r²SCAN+rVV10 run on triclinic S6Sn (P-1) finished: density = 2.87 g/cm³, energy above competing phases = 21 meV/atom, cohesive energy = 3.33 eV/atom